Computed values

Mn4NiAl5 [P4/mmm], +2% equibiaxial strain in (100) by PBEsol+DMFT -> largest lasting moment of a d shell in the paramagnet 2.695 μB, largest instantaneous moment of a d shell 3.062 μB
C14H8N2Se3 [Pca2_1], external pressure of 2 GPa by HSE06+D3 -> longest distance from N to its first shell of neighbours 1.324 Å, change in volume -12.06 %
V2FeGaN [P4/mmm] by PBEsol+DMFT -> largest lasting moment of a d shell in the paramagnet 1.210 μB, largest instantaneous moment of a d shell 2.054 μB, mass enhancement of the quasiparticles 2.290
Y2PdZn [P4/mmm] by DFT-PBEsol -> lowest optical phonon at the zone centre (negative if imaginary) 89.43 cm⁻¹
Zr3VSi4C8 [P1] by TM (remark: doubtful: it includes the strain energy of another functional's geometry) -> formation energy -0.07 eV/atom
Ti6MoCu [Cmmm] by DFT-HSE06 -> density of states within about 0.4 eV of the Fermi level 0.945 states/eV per atom
Ca2Sc3GaB4O14 [R3] by SevenNet-0 (machine-learned potential) -> bulk modulus 82 GPa
IrPtNi2Al4 [I4mm], [110] axis strained uniaxially by -1.5% by DFT-PBEsol -> density of states within about 0.2 eV of the Fermi level 0.437 states/eV per atom, energy relative to the unstrained cell 0.674 meV/atom, uniaxial stress, positive in tension -1.393 GPa
MgCu2SiSSe3 [Cm], -0.8% equibiaxial strain in (001) by DFT-PBEsol -> hole mass (harmonic mean over directions) 0.383 m_e, energy relative to the unstrained cell 0.667 meV/atom, mean in-plane stress, positive in tension -0.648 GPa
orthorhombic perovskite ScVO3, [010] axis strained uniaxially by -0.5% by r²SCAN+D3(BJ)-ATM -> net magnetic moment 0.40 μB/atom
CdSiCl6 [R-3] by mBEEF -> formation energy -1.11 eV/atom
PbZnS2O8 [P-3] by DFT-PBEsol -> formation energy -1.53 eV/atom
V3Zn2 [I4/mmm], +0.5% uniaxial strain along [110] by PET-MAD-S 1.6 (machine-learned potential) -> energy relative to the unstrained cell -0.051 meV/atom, uniaxial stress, positive in tension -0.326 GPa
Ir4Mg3Si [I4/mmm] by DFT-PBEsol -> bulk modulus 188 GPa
HfZrWSe6 [P312] by r²SCAN+rVV10 -> formation energy -1.07 eV/atom
alpha-IrSn4 by PET-OMat-S (machine-learned potential) -> formation energy -0.20 eV/atom